Calculations on wurtzite GaN with Y on 50% of the cation sites (stress-free, one quasi-random Ga24Y24N48 cell) with DFT-r2SCAN (remark: not checked against measurements) yield a k_t² of 19.4 %.
With r2SCAN+rVV10, we obtain for wurtzite GaN with Mg on 16.7% of the cation sites and Zr on 16.7% of the cation sites ((0001) film at 0% biaxial strain, one quasi-random Ga32Mg8Zr8N48 cell) (remark: not checked against measurements) a k_t² of 10.3 %.
With DFT (LDA), we obtain for AlN (wurtzite) ((0001) film at 0% biaxial strain) (remark: the same calculation in r2SCAN+rVV10 missed its lab check) a k_t² of 8.0 %.
With DFT (LDA), we obtain for wurtzite-structure AlN containing 16.7 at.% calcium and 16.7 at.% zirconium relative to total cations ((0001) film at +3% biaxial strain, one quasi-random Al32Ca8Zr8N48 cell) (remark: the same calculation in r2SCAN+rVV10 missed its lab check) a k_t² of 30.3 %.
With r2SCAN+rVV10, we obtain for Nd-doped wurtzite AlN with Nd on 25% of cation sites (stress-free, one quasi-random Al36Nd12N48 cell) (remark: this method missed its lab check) a k_t² of 5.5 %.
With r2SCAN+rVV10, we obtain for Sb-doped wurtzite GaN with Sb on 4.17% of cation sites (stress-free, one quasi-random Ga46Sb2N48 cell) (remark: not checked against measurements; functionals disagree widely) a k_t² of 0.2 %.
Calculations on wurtzite ZnO with Na on 8.33% of the cation sites and Al on 8.33% of the cation sites (stress-free, one quasi-random Zn40Na4Al4O48 cell) with DFT-HSE06 (remark: not checked against measurements) yield a k_t² of 7.6 %.
With DFT-PBEsol, we obtain for Sc-doped wurtzite AlN with Sc on 33.3% of cation sites ((0001) film at +3% biaxial strain, one quasi-random Al32Sc16N48 cell) (remark: the same calculation in r2SCAN+rVV10 missed its lab check; functionals disagree widely) a k_t² of 49.7 %.
Calculations on wurtzite Al0.67Sc0.33N with Ti on 18.8% of the cation sites and compensating vacancies on 6.25% of the cation sites (stress-free, one quasi-random Al20Sc16Ti9N48 cell) with r2SCAN+rVV10 (remark: this method missed its lab check) yield a k_t² of 44.3 %.
With DFT (LDA), we obtain for wurtzite AlN with Ca on 8.33% of the cation sites and Si on 8.33% of the cation sites ((0001) film at +3% biaxial strain, one quasi-random Al40Ca4Si4N48 cell) (remark: the same calculation in r2SCAN+rVV10 missed its lab check) a k_t² of 18.3 %.
Calculations on wurtzite Zn0.67Mg0.33O with Zr on 2.08% of the cation sites and compensating vacancies on 2.08% of the cation sites (stress-free, one quasi-random Zn30Mg16ZrO48 cell) with DFT-HSE06 (remark: not checked against measurements) yield a k_t² of 16.9 %.
Calculations on O-substituted wurtzite Ga0.75Sc0.25N (anion-site fraction 6.25%) with compensating cation vacancies (cation-site fraction 2.08%) (stress-free, one quasi-random Ga35Sc12N45O3 cell) with r2SCAN+rVV10 (remark: not checked against measurements) yield a k_t² of 7.6 %.